Computed values

Sr3Al2P4 (space group C2/c), electrons by r²SCAN + SOC => thermoelectric power (TEP) at 300 K with doping of 1e+18 per cubic centimetre -465 uV/K, thermoelectric power (TEP) at 300 K with doping of 1e+19 per cubic centimetre -270 uV/K, thermoelectric power (TEP) at 300 K with doping of 1e+20 per cubic centimetre -111 uV/K, thermoelectric power (TEP) at 300 K with doping of 1e+21 per cubic centimetre -64 uV/K
BaB2S4 (space group Cc) by DFT (r2SCAN) => most intense Raman peak 398 cm^-1, area percentage of the strongest Raman peak 9, absolute Raman scattering efficiency of the strongest line 84 ×10⁻⁹ per cm per sr, Raman scattering efficiency integrated over the whole spectrum 930 ×10⁻⁹ per cm per sr, average ion-clamped dielectric constant 4.53
Ag2SnSiTe4 (space group Fmm2) by r²SCAN + SOC (remark: The undoped crystal's own electrons and holes change the coefficient by 10 μV/K or more up to 10¹⁸ per cm³ at 600 K and up to 10¹⁹ at 900 K, and the second set's often at heavier doping and lower temperature too. Those values, of which some even have their sign reversed, hang on the gap, and on giving electrons and holes the same relaxation time. r2SCAN usually makes a gap too narrow. HSE06 gives these bands a gap of 0.70 eV) => undoped electrical conductivity over relaxation time along the c axis at 300 K 0.00030 ×10¹⁸ per Ω m s, undoped electrical conductivity over relaxation time along the c axis at 600 K 0.052 ×10¹⁸ per Ω m s, undoped electrical conductivity over relaxation time along the c axis at 900 K 0.36 ×10¹⁸ per Ω m s
TeOF2 (space group P21), holes by r²SCAN + SOC => largest ratio of power factor to scattering time at 300 K 7.6 ×10¹⁰ W/(m K² s), largest ratio of power factor to scattering time at 600 K 12 ×10¹⁰ W/(m K² s), largest ratio of power factor to scattering time at 900 K 14 ×10¹⁰ W/(m K² s)